When Ge2TeSe6 (C2/m) is calculated with r²SCAN+rVV10, the density is 5.593 g/cc, the average distance from each atom to its closest neighbor is 2.591 angstrom, the lattice constant a is 16.21 angstrom, the b-axis lattice constant is 3.704 angstrom, the lattice constant c is 7.624 angstrom and the angle β between the conventional lattice vectors a and c is 104.4 deg.
When Mn5CuGe2 (Amm2) (-1% uniaxial strain along [010]) is calculated with DFT-HSE06, the D(E) averaged from about 0.2 eV below to about 0.2 eV above E<sub>F</sub> is 0.386 states/eV per atom, the near-E<sub>F</sub> spin polarization is -45.91 % and the largest on-site spin moment is 4.084 Bohr magnetons.
When C<sub>12</sub>H<sub>24</sub>N<sub>2</sub>Se<sub>2</sub> (P-1, #2) is calculated with SevenNet-l3i5+D3(BJ) (machine-learned potential), the E<sub>f</sub> is -0.15 eV/atom.
We ran DFT-r2SCAN on Cd<sub>3</sub>Lu<sub>4</sub>Ga (P4/mmm, #123) and found that its atomic volume is 23.4 Å³ per atom.
When LiFeBr2I2 (C2) (-1.5% biaxial strain in the (001) plane) is calculated with rSCAN, the magnetization M is 0.00 μB per atom.
When PdPt2Sb2 (R-3m) is calculated with DFT-PBEsol, the D(E) averaged from about 0.2 eV below to about 0.2 eV above E<sub>F</sub> is 0.366 states/eV per atom, the Hill-averaged shear modulus G<sub>H</sub> is 30.47 GPa, the Hill-averaged Young's modulus is 85.42 GPa, the elastic stiffness constant C<sub>11</sub> is 175.3 GPa, the elastic stiffness constant C<sub>12</sub> is 141.9 GPa and the elastic stiffness constant C<sub>13</sub> is 111.5 GPa.
When RbMnSb (P4/nmm) is calculated with r²SCAN+rVV10, the magnetization M is 0.00 μB per atom.
When Nd<sub>2</sub>MnO<sub>4</sub> (I4/mmm, #139) is calculated with DFT-r2SCAN, the E<sub>f</sub> is -3.05 eV/atom.
We ran MACE-MPA-0 (machine-learned potential) on Ti2SSe3 (P21/m) (remark: doubtful: it includes the strain energy of another functional's geometry) and found that its E<sub>f</sub> is -1.05 eV/atom.
We ran DFT-r2SCAN on CaMn<sub>2</sub>Sn<sub>2</sub> (I4/mmm, #139) (remark: not the ground state; doubtful: it includes the strain energy of another functional's geometry) and found that its E<sub>f</sub> is -0.18 eV/atom.
We ran MACE-MPA-0 (machine-learned potential) on YLiO2 (P63/mmc) and found that its E<sub>f</sub> is -2.97 eV/atom.
When MnTiVTe<sub>4</sub> (Cm, #8) is calculated with N12 (remark: not the ground state), the magnetization M is 0.58 μB per atom.
We ran PET-MAD-S 1.6+D3(BJ) (machine-learned potential) on Ga<sub>2</sub>IBr (C2/m, #12) (-2.4% equibiaxial strain in (001), other strain components zero) and found that its energy difference ΔE with respect to the unstrained lattice is 7.415 meV per atom and its mean biaxial stress (tension positive) is -1.541 GPa.
We ran SevenNet-0 (machine-learned potential) on MgIn2Se2Te2 (C2) (-3.6% biaxial strain in the (001) plane) and found that its atomic volume is 31.9 Å³ per atom.
We ran DFT-r2SCAN on Sn<sub>3</sub>Si<sub>3</sub>C<sub>8</sub> (R3m, #160) (under 3 GPa pressure) and found that its D(E) averaged from about 0.4 eV below to about 0.4 eV above E<sub>F</sub> is 0.036 states/eV per atom.
We ran SCAN+rVV10 on BaBiNaO<sub>6</sub>Ti (F-43m) (+0.5% biaxial strain in the (001) plane) and found that its energy difference ΔE with respect to the unstrained lattice is 0.530 meV per atom and its mean biaxial stress (tension positive) is 1.745 GPa.